Simulation summary

According to DFT-LDA, CoNiAgAl3 in I4/mmm (I4/mmm order with 100% unlike pairs) has a calculated electronic band gap of 0.0 eV.
At the HSE06 hybrid DFT level, OsTlBr6 in R-3m (+1.5% uniaxial strain along [11-20]) shows a calculated electronic band gap of 1.4 eV.
At the DFT (PBEsol) level, AgCuInGaSe4 in I-4 (+1% biaxial strain in the (100) plane) shows a calculated electronic band gap of 0.0 eV.
At the MS-B86bl level, WAlO4 in Immm (at 5 GPa) shows a calculated electronic band gap of 0.0 eV.
At the PBE0-1/3 level, InAlPSb in P2221 shows a calculated electronic band gap of 2.0 eV.
At the DFT (PBEsol) level, Mg12Ag2AlGa in Cmmm (-1% biaxial strain in the (001) plane) shows a calculated electronic band gap of 0.0 eV.
At the r2SCAN meta-GGA level, Nb5MoCo4 in P4/mmm (-1% biaxial strain in the (001) plane) shows a calculated electronic band gap of 0.0 eV.
According to r2SCAN meta-GGA, RuInF6 in R-3m (remark: not the ground state) has a calculated electronic band gap of 0.2 eV.
At the DFT (PBEsol) level, Ba2Fe2O5 in P4/mmm (remark: not the ground state) shows a calculated electronic band gap of 0.0 eV.
According to DFT (PBEsol), HgN2 in C2/m (at 1 GPa) has a calculated electronic band gap of 0.0 eV.
According to GW (G0W0@HSE06), La3Ag3Sb4 in I-43d (on the lattice of La3Au3Sb4) has a calculated electronic band gap of 1.0 eV.
At the HSE06 hybrid DFT level, beta-Nb2C in P-31m (-3% uniaxial strain along [11-20]) shows a calculated electronic band gap of 0.0 eV. In the lab, unstrained NbC0.5 (alloy, orthorhombic) shows a band gap of 0 eV (a metal, no gap).
According to r²SCAN+rVV10+SOC, C6Cl4S6Os2 in C2/m (at 2 GPa) has a calculated electronic band gap of 1.8 eV.
According to rSCAN, CaZrIrAl in F-43m has a calculated electronic band gap of 1.3 eV.
At the GW (G0W0@PBEsol) level, LaInS2 in R-3m (+1.5% biaxial strain in the (0001) plane) shows a calculated electronic band gap of 2.2 eV.
According to mBEEF, MnP-type palladium monogermanide has a calculated electronic band gap of 0.0 eV.
According to rVV10, C2H6ISb in Pbca has a calculated electronic band gap of 2.3 eV.
According to rVV10, PdNb2S6 in C2/m (+1.2% biaxial strain in the (010) plane) has a calculated electronic band gap of 0.0 eV.
According to HSE06 hybrid DFT, InMnGaCl6 in P312 (spins alternating (0001) planes) has a calculated electronic band gap of 2.9 eV.
According to DFT-LDA, 2H-niobium disulfide in P63/mmc (+2.25% biaxial strain in the (0001) plane, other dimensions held) has a calculated electronic band gap of 0.0 eV. In the lab, unstrained NbS2 (2H, P63/mmc) shows a band gap of 0 eV (a metal, no gap).
According to HSE06 hybrid DFT, Y4Ir7Pb6 in Im-3m (-0.5% uniaxial strain along [001]) has a calculated electronic band gap of 0.0 eV.
At the HSE12 level, Ba2PtNiSe6 in Fm-3m shows a calculated electronic band gap of 0.0 eV.
At the PBEsol+DMFT level, MnMoPtNi in Pmmm shows a calculated electronic band gap of 0.0 eV.
At the r2SCAN meta-GGA level, Ru2Ta2C3 in C2/m (on the lattice of Cr2Ta2C3) shows a calculated electronic band gap of 0.0 eV.
According to HSE06 hybrid DFT, MgRuCuZn in Pmmm (+2.4% biaxial strain in the (001) plane) has a calculated electronic band gap of 0.0 eV.
At the DFT (PBEsol) level, Pt5Rh3 in R-3m shows a calculated electronic band gap of 0.0 eV.
At the r²SCAN+rVV10 level, CaNi2Pd2Al6 in Amm2 (on the lattice of CaNi2Pd2Ga6) shows a calculated electronic band gap of 0.0 eV.
According to DD-r²SCANH, Ag2CaI4 in C2/m has a calculated electronic band gap of 4.0 eV.
At the rVV10 level, C6HF5O in Cc (-2% uniaxial strain along [100]) shows a calculated electronic band gap of 2.6 eV.
According to DFT (PBEsol), SrTlO6Br in P312 (on the lattice of SrTlO6I) (remark: doubtful: two programs disagree under PBEsol) has a calculated electronic band gap of 0.6 eV.
At the HSE06 hybrid DFT level, Ba3In2As2P2 in Cm (-0.75% biaxial strain in the (001) plane) shows a calculated electronic band gap of 0.8 eV.
According to DD-r²SCANH, C14H12O8S4 in P-1 has a calculated electronic band gap of 2.8 eV.